First-principles data

r2SCAN run on RhPdAs (F-43m) finished: enthalpy of formation = -0.42 eV per atom
BEEF-vdW run on Nb₄Au (No. 69) finished: cell volume per atom = 18.1 Å³/atom
PBEsol run on Ce2N2S (P-3m1), on the lattice of Ce2N2Se finished: lowest zone-center optical phonon frequency (negative if imaginary) = 111.9 cm-1
LDA run on Ga₃PSb₂ (No. 25) finished: computed energy gap = 0.00 eV